DFT results

r²SCAN predicts that the (100) In3Zr surface (I4/mmm) (6.3 Å film) (remark: doubtful) has an average DOS within approximately ±0.2 eV of the Fermi level of 0.736 states/eV per atom.
r²SCAN gives the (100) MgPd4Pt surface (Cmmm) (5.9 Å film) an average DOS within approximately ±0.2 eV of the Fermi level of 1.087 states/eV per atom.
PBEsol gives the (100) AlAu4 surface (I4/m) (10.8 Å film) an average DOS within approximately ±0.2 eV of the Fermi level of 0.303 states/eV per atom.
r²SCAN+D3(BJ) gives Mo2ReS5Te (Cm) an average DOS within approximately ±0.2 eV of the Fermi level of 0.380 states/eV per atom.